Task: estimate the r2SCAN+rVV10 result for the (1 0 0) zincblende CdSe surface (top layer a half-occupied layer of Cd, then Se).
Answer: surface energy γ 0.6 J/m^2

Q: What does r²SCAN give for the (1 1 0) BaMg2Si2O7 surface (space group C2/c, monoclinic) (top layer a half-occupied layer of O, then O)?
A: The surface energy γ is 0.9 J/m^2.

Task: estimate the r²SCAN result for the (1 0 0) B2 WMo surface (space group Pm-3m, cubic) (top layer a half-occupied layer of Mo, then W).
Answer: surface energy γ 3.6 J/m^2

Q: What does r²SCAN give for the (1 0 1) Sr2PbO4 surface (space group Pbam, orthorhombic) (top layer O, then O)?
A: The surface energy γ is 0.8 J/m^2.

Q: What does r²SCAN give for the (100) surface of SmAu2In (space group Fm-3m) (ending in half a plane of Au over SmIn)?
A: The surface energy γ is 1.2 J/m^2.

Q: What does r2SCAN+rVV10 give for the (1 0 0) CaBiCuSe3 surface (space group P21/m, monoclinic) (top layer Cu, then Se)?
A: The surface energy γ is 0.6 J/m^2.

Q: What does r2SCAN+rVV10 give for the (0 0 1) BaAuSbTe3 surface (space group P21/m, monoclinic) (top layer Te, then Sb, Te and Ba)?
A: The surface energy γ is 0.4 J/m^2.

Q: What does r²SCAN give for the (0 1 0) pseudobrookite-type Al2TiO5 surface (top layer 2 O, then 2 Al)?
A: The surface energy γ is 1.3 J/m^2.

Q: What does r²SCAN give for the (2 0 -1) La3Au4Al2 surface (space group C2/m, monoclinic) (top layer La, then Au)?
A: The surface energy γ is 1.1 J/m^2.

Q: What does r²SCAN give for the (10-1) surface of Sr2NbN3 (space group C2/c) (ending in SrNb over N)?
A: The surface energy γ is 1.1 J/m^2.

Task: estimate the r2SCAN+rVV10 result for the (0 1 1) CaY4Bi5 surface (space group Immm, orthorhombic) (top layer a half-occupied layer of Ca, then Bi).
Answer: surface energy γ 0.8 J/m^2

Task: estimate the r²SCAN result for the (0 1 0) InAl2P3 surface (space group Cc, monoclinic) (top layer InAlP, then P).
Answer: surface energy γ 0.9 J/m^2

Task: estimate the r²SCAN result for the (0001) K2Mg2Si2O7 surface (space group P-31m, trigonal) (top layer a half-occupied layer of K2O, then Si).
Answer: surface energy γ 1.1 J/m^2

Q: What does r²SCAN give for the (1 1 2) SmAu2Al2 surface (space group P4/nmm, tetragonal) (top layer AuAl, then Sm2Au2Al2)?
A: The surface energy γ is 1.2 J/m^2.

Q: What does r²SCAN give for the (1 1 0) Zr4C3N surface (space group Pm-3m, cubic) (top layer a half-occupied layer of Zr2C2, then Zr2CN)?
A: The surface energy γ is 2.4 J/m^2.

Task: estimate the r2SCAN+rVV10 result for the (0 0 1) C3H6KO7P surface (space group P212121, orthorhombic) (top layer H, then a half-occupied layer of H, O (out of CO), H, C (out of CO), a half-occupied layer of H and CP).
Answer: surface energy γ 0.3 J/m^2

Q: What does r2SCAN+rVV10 give for the (0 0 1) InAlBi2 surface (space group I-42d, tetragonal) (top layer a half-occupied layer of Bi, then InAl)?
A: The surface energy γ is 0.7 J/m^2.

Q: What does r²SCAN give for the (10-10) surface of CePdTl (space group P-62m) (ending in half a plane of CePdTl over Tl)?
A: The surface energy γ is 1.2 J/m^2.

Q: What does r²SCAN give for the (01-11) Er2O2Se surface (space group P-3m1, trigonal) (top layer O, then Er)?
A: The surface energy γ is 0.7 J/m^2.

Task: estimate the r²SCAN result for the (1 0 1) Fe5Si2B surface (space group I4/mcm, tetragonal) (top layer Fe, then Si).
Answer: surface energy γ 1.9 J/m^2

Task: estimate the r²SCAN result for the (1 0 2) tetragonal PdF2 surface (top layer F, then Pd).
Answer: surface energy γ 0.8 J/m^2

Q: What does r²SCAN give for the (0 1 0) olivine NaYGeO4 surface (top layer a half-occupied layer of Na, then O)?
A: The surface energy γ is 1.0 J/m^2.

Q: What does r²SCAN give for the (0 0 1) ScB2C2 surface (space group Pbam, orthorhombic) (top layer a half-occupied layer of Sc, then B2C2)?
A: The surface energy γ is 2.0 J/m^2.

Task: estimate the r²SCAN result for the (100) surface of Cs2H2SiP4O14 (space group P-1) (ending in HO2 over O, CsO3, Cs, 2 P, P, P and 4 O).
Answer: surface energy γ 0.2 J/m^2

Task: estimate the r²SCAN result for the (0 0 1) alpha-ThSi2-type LaGe2 surface (top layer Ge, then La).
Answer: surface energy γ 0.8 J/m^2

Q: What does r²SCAN give for the (1 0 0) VH2 surface (space group I4/mmm, tetragonal) (top layer a half-occupied layer of VH2, then VH2)?
A: The surface energy γ is 1.5 J/m^2.

Task: estimate the r²SCAN result for the (0 1 0) MnCo5Al6 surface (space group Cmmm, orthorhombic) (top layer Co2Al2, then MnCoAl2).
Answer: surface energy γ 2.1 J/m^2

Task: estimate the r2SCAN+U result for the (10-10) SrZnNiF6 surface (space group P-31c, trigonal) (top layer 4 F, then ZnNi).
Answer: surface energy γ 0.8 J/m^2

Q: What does r²SCAN give for the (110) surface of Ba2YNbO6 (space group Fm-3m) (ending in 2 O over Ba2YNbO2)?
A: The surface energy γ is 1.4 J/m^2.

Q: What does r²SCAN give for the (0 0 1) CuZn2AlS4 surface (space group I-42m, tetragonal) (top layer a half-occupied layer of Zn, then 2 S)?
A: The surface energy γ is 0.8 J/m^2.

Q: What does r2SCAN+rVV10 give for the (010) surface of KP (space group P212121) (ending in K over P and K)?
A: The surface energy γ is 0.4 J/m^2.

Q: What does r²SCAN give for the (1 1 0) PaC2 surface (space group I4/mmm, tetragonal) (top layer PaC2, then PaC2)?
A: The surface energy γ is 1.2 J/m^2.